Calculated properties

monoclinic WBaS4 (P21/c) by r²SCAN+rVV10 → nearest neighbours (W–S) 2.18 Å, nearest neighbours (Ba–S) 3.15 Å
KSr2USe5 (Immm) by r²SCAN+rVV10 → nearest neighbours (U–Se) 2.64 Å, nearest neighbours (Sr–Se) 3.03 Å, nearest neighbours (K–Se) 3.81 Å
tetragonal Rh5V4As5 (I-4) by r2SCAN meta-GGA → nearest neighbours (V–Rh) 2.42 Å, nearest neighbours (Rh–As) 2.44 Å
monoclinic guanine (P21/c) by r²SCAN+rVV10 → nearest neighbours (H–N) 1.02 Å, nearest neighbours (C–H) 1.08 Å, nearest neighbours (C–O) 1.25 Å, nearest neighbours (C–N) 1.32 Å
orthorhombic Zn3AuSr2 (Fmmm) by r2SCAN meta-GGA → nearest neighbours (Zn–Zn) 2.56 Å, nearest neighbours (Au–Zn) 2.62 Å, nearest neighbours (Sr–Au) 3.32 Å, nearest neighbours (Sr–Zn) 3.35 Å
InAlBi2 (I-42d) by r²SCAN+rVV10 → nearest neighbours (Al–Bi) 2.75 Å, nearest neighbours (In–Bi) 2.90 Å
trigonal ZnCeGeH (P3m1) by r2SCAN meta-GGA → nearest neighbours (Zn–H) 1.81 Å, nearest neighbours (Ce–H) 2.45 Å, nearest neighbours (Zn–Ge) 2.46 Å
monoclinic PuK3Sb2Se6 (C2/m) by r²SCAN+rVV10 → nearest neighbours (Sb–Se) 2.90 Å, nearest neighbours (Pu–Se) 2.93 Å, nearest neighbours (K–Se) 3.25 Å
monoclinic NpKRb2Se4 (P2/m) by r²SCAN+rVV10 → nearest neighbours (Np–Se) 2.66 Å, nearest neighbours (K–Se) 3.20 Å, nearest neighbours (Rb–Se) 3.32 Å
orthorhombic UK2OSe3 (Immm) by r²SCAN+rVV10 → nearest neighbours (U–O) 2.07 Å, nearest neighbours (U–Se) 2.63 Å, nearest neighbours (K–Se) 3.29 Å
monoclinic Ag2NiLa8 (C2/m) by r2SCAN meta-GGA → nearest neighbours (La–Ni) 2.97 Å, nearest neighbours (La–Ag) 3.07 Å
RaV2O6 (C222) by r2SCAN meta-GGA → nearest neighbours (V–O) 1.63 Å, nearest neighbours (Ra–O) 2.78 Å
monoclinic C5H6N2O4 (C2/c) by r²SCAN+rVV10 → nearest neighbours (C–H) 1.08 Å, nearest neighbours (O–N) 1.22 Å, nearest neighbours (C–C) 1.47 Å
monoclinic CrCs3S4 (Cm) by r²SCAN+rVV10 → nearest neighbours (Cr–S) 2.12 Å, nearest neighbours (Cs–S) 3.31 Å
hexagonal Au4Mg6Ba (P-6m2) by r2SCAN meta-GGA → nearest neighbours (Mg–Au) 2.75 Å, nearest neighbours (Ba–Au) 3.53 Å
tetragonal RuSmSi (P4/nmm) by r2SCAN meta-GGA → nearest neighbours (Ru–Si) 2.43 Å, nearest neighbours (Sm–Ru) 3.01 Å
orthorhombic Zn4Mg (Cmcm) by r2SCAN meta-GGA → nearest neighbours (Zn–Zn) 2.51 Å, nearest neighbours (Mg–Zn) 2.82 Å
triclinic Cr3Ca2O8 (P-1) by r²SCAN+U → nearest neighbours (Cr–O) 1.79 Å, nearest neighbours (Ca–O) 2.30 Å
cubic RuTlCs2F6 (Fm-3m) by r2SCAN meta-GGA → nearest neighbours (Ru–F) 2.01 Å, nearest neighbours (Tl–F) 2.63 Å, nearest neighbours (Cs–F) 3.30 Å
monoclinic PuLi5O5 (C2/m) by r²SCAN+U → nearest neighbours (Li–O) 1.92 Å, nearest neighbours (Pu–O) 2.07 Å
orthorhombic Zr2As2TeS (Imm2) by r2SCAN meta-GGA → nearest neighbours (As–As) 2.54 Å, nearest neighbours (Zr–S) 2.71 Å, nearest neighbours (Zr–As) 2.83 Å, nearest neighbours (Zr–Te) 2.84 Å
tetragonal SnAuBaNaS4 (I-4) by r²SCAN+rVV10 → nearest neighbours (Sn–S) 2.40 Å, nearest neighbours (Au–S) 2.54 Å, nearest neighbours (Na–S) 2.73 Å, nearest neighbours (Ba–S) 3.31 Å
rhombohedral Mg2SbN (R-3m) by r2SCAN meta-GGA → nearest neighbours (Mg–N) 2.13 Å, nearest neighbours (Mg–Sb) 3.24 Å
Ac3MnRe2N8 (P-3m1) by r2SCAN meta-GGA → nearest neighbours (Re–N) 1.80 Å, nearest neighbours (Mn–N) 2.20 Å, nearest neighbours (Ac–N) 2.41 Å
KF (Fm-3m) by r2SCAN meta-GGA → nearest neighbours (K–F) 2.66 Å
trigonal ThNaCsF6 (P-3) by r2SCAN meta-GGA → nearest neighbours (Na–F) 2.27 Å, nearest neighbours (Th–F) 2.29 Å, nearest neighbours (Cs–F) 2.92 Å
monoclinic CoVY2Si2C (Cm) by r2SCAN meta-GGA → nearest neighbours (Co–C) 1.86 Å, nearest neighbours (V–C) 1.86 Å, nearest neighbours (Co–Si) 2.31 Å, nearest neighbours (Y–C) 2.55 Å
orthorhombic In3RhBa (Pnma) by r2SCAN meta-GGA → nearest neighbours (Rh–In) 2.64 Å, nearest neighbours (Ba–In) 3.48 Å
cubic perovskite YbRbF3 by r2SCAN meta-GGA → nearest neighbours (Yb–F) 2.27 Å, nearest neighbours (Rb–F) 3.21 Å
tetragonal MoNaK2O3F3 (P42nm) by r2SCAN meta-GGA → nearest neighbours (Mo–O) 1.74 Å, nearest neighbours (Mo–F) 1.98 Å, nearest neighbours (Na–F) 2.18 Å, nearest neighbours (K–O) 2.81 Å
rhombohedral Y2SiTe (R-3m) by r²SCAN+rVV10 → nearest neighbours (Y–Si) 2.89 Å, nearest neighbours (Y–Te) 3.15 Å
AgAu8Ga6 (R-3) by r2SCAN meta-GGA → nearest neighbours (Au–Ga) 2.57 Å, nearest neighbours (Au–Au) 2.84 Å, nearest neighbours (Ag–Au) 2.85 Å